Calculated properties

Crystal; Symmetry; System; Theory; Remark; Result
BaCoSe2O8; C2/m; -; WC; -; magnetic moment 0.2 μB per atom
ScAlTa2O8(0 1 0) surface; Cmmm; 10.1-Å-thick slab; HSEsol; -; calculated E_gap 3.6 eV
Ga6Al2P5Sb3; R3m; neutral missing aluminum atom (v_Al) (site 2 of 2), 48-atom supercell, referenced to the pure elements; PET-OMAD-S (machine-learned potential); -; energy of formation 1.4 eV
Pt10NiPd; Cm; -; hybrid DFT (HSE06); doubtful; "density of electronic states g(E) within roughly 0.4 eV on either side of the Fermi level 0.700 states/eV per atom; spin polarization near the Fermi level -2.17 %; maximum site-projected spin moment 1.565 μ_B; excess enthalpy over a mechanical mixture of Amm2 Pt5Ni and Amm2 Pt5Pd 3.171 meV atom⁻¹"
SrLaO4; Cm; (010) surface, 8.1 Å film; r²SCAN+D3(BJ)-ATM; -; workfunction 4.5 eV
TiTaNb(1 0 0) surface; I4mm; 6.5-Å-thick slab; MGGAC; doubtful: the cells may differ in a second way, such as a distortion that only some of them made, so their differences needn't come from the stated change; workfunction 3.8 eV
HfTe; -; (11-20) slab, roughly 7 Å in thickness, outermost Te sites occupied by S; rMS-RPBEl; -; density of electronic states g(E) within roughly 0.2 eV on either side of the Fermi level 0.480 states/eV per atom
Zr4O; Pm-3m; neutral missing zirconium atom (v_Zr) (14-fold site), 40-atom cell, O-rich growth conditions; SCAN+rVV10; doubtful: it includes the strain energy of another functional's geometry; energy of formation 1.1 eV
orthorhombic BeSiN2; Pna2_1; substitutional indium on the silicon site (In_Si), 1 out of 8; r²SCAN+D3(BJ); -; "calculated maximum bandgap in the neighbourhood of the Fermi energy 5.293 eV; calculated HOMO-LUMO gap 0.000 eV"
In5AlAs6; P-1; -; OFR2; -; density of electronic states g(E) within roughly 0.4 eV on either side of the Fermi level 0.492 states/eV per atom
L12 ZrAl3(1 1 1) surface; Pm-3m; 11.8-Å-thick slab; DFT (LDA); doubtful: it includes the strain energy of another functional's geometry; surface energy per unit area 1.3 J m-2
La6Ru2Zn; C2/m; -; DFT (r2SCAN); -; "lattice parameter a 10.47 Å; length of lattice vector b 5.303 Å; lattice constant c 9.243 Å; volumetric mass density 7.222 g/cm^3; average nearest-neighbor distance ⟨dNN⟩ 2.781 Å; lattice angle β of the conventional cell 99.47 deg"
PdAu2In; P4/mmm; substitutional mercury on the gold site (Hg_Au), 1 out of 16; DFT (r2SCAN); -; "lattice parameter a 4.105 Å; lattice constant c 4.176 Å; average bond length at the dopant site (12 nearest neighbors) 2.943 Å; change in cell volume per atom 0.753 %"
Sc2TiInO; P4/mmm; -; PBEsol+DMFT; -; "long-time d-shell moment in the paramagnet (maximum over sites) 0.542 μ_B; max. d-shell μ_inst 1.694 μ_B"
LaCo4B4; P42/n; Lu substituting for La, 1 in 4; DFT (r2SCAN); -; substitutional energy -0.7 eV
Cu2HgSiSSe3; Cm; (010) surface, 12.0 Å film; hybrid DFT (HSE06); -; "average nearest-neighbor distance ⟨dNN⟩ 2.288 Å; film thickness (nucleus to nucleus) 12.11 Å; minimum distance between any two atoms 2.150 Å"